First-principles data

compound & symmetry & system & theory & remark & result \\
\hline
rhombohedral FeVO$_3$ & R-3, no. 148 & gap: HSE06, wavelength: 589, thickness: 500 & r2SCAN+U with independent particles and HSE06's gap, where absorption reaches 1 per μm & by direct transitions alone, 0.23 eV above the indirect gap & photon energy at which the absorption coefficient reaches 1 μm⁻¹ 1.86 eV \\
Fe4Co2NiIr & P4/mmm & - & r2SCAN & - & energy advantage of parallel spin alignment over the best alternative arrangement 181 meV per magnetic atom \\
BaSnSe2S & Pnma & - & r2SCAN+rVV10 & - & total magnetic moment per atom 0.00 Bohr magnetons per atom \\
monoclinic ordered Rb$_{1.5}$Li$_{0.5}$S & P2$_1$/m, no. 11 & - & r2SCAN & - & density 2.95 g/cm^3; E$_{coh}$ per atom 2.88 eV atom⁻¹ \\
monoclinic K$_8$Ni$_2$W$_3$O$_{16}$ & C2, no. 5 & - & r2SCAN+U & the magnetic order is undecided & maximum magnetic moment on an individual atom 0.80 μ_B; saturation magnetization 0.04 T; energy advantage of parallel spin alignment over the best alternative arrangement 0.0 meV per magnetic atom \\
cubic Ba$_2$ErRuO$_6$ & Fm-3m, no. 225 & - & a test of r2SCAN's magnetic order (no splitting calculated) & - & mean AM spin splitting at the HSE06 level 0.000 eV \\
monoclinic ordered Sr$_{0.5}$Ca$_{0.5}$I$_2$ & P2/m, no. 10 & - & r2SCAN+rVV10 & - & mean atomic volume 42.7 Å^3/atom \\
hexagonal Ca$_6$Lu$_3$Ir & P6$_3$/mmc, no. 194 & - & r2SCAN & - & mean atomic volume 35.8 Å^3/atom \\
tetragonal SrCu$_2$SiS$_4$ & I-42m, no. 121 & - & r2SCAN & - & ε$_{elec}$ from r2SCAN 6.40 \\
trigonal Hf$_3$Zr$_5$N & P3m1, no. 156 & - & r2SCAN & - & mean atomic volume 20.9 Å^3/atom \\
monoclinic NaMn$_3$O$_6$ & C2/m, no. 12 & - & PBE & - & maximum magnetic moment on an individual atom 3.17 μ_B; saturation magnetization 0.91 T \\
Na2TeI6 & R-3 & - & r2SCAN+rVV10 & - & total magnetic moment per atom 0.00 Bohr magnetons per atom \\
Tl2CuNbS4 & Fddd & - & DD-r2SCANH with spin-orbit coupling & - & calculated band gap 2.56 eV \\
monoclinic Hf$_3$As & C2/c, no. 15 & - & r2SCAN & - & density 12.71 g/cm^3; ΔE vs. competing phases -42 meV/atom; E$_{coh}$ per atom 6.21 eV atom⁻¹; N(E$_F$) 0.50 per eV per atom \\
CaPd5Ge3 & Cmcm & - & r2SCAN & - & total magnetic moment per atom 0.00 Bohr magnetons per atom \\
L-antimony(III) oxide fluoride & - & - & r2SCAN+rVV10 & - & shear modulus 22 GPa; Young modulus 54 GPa \\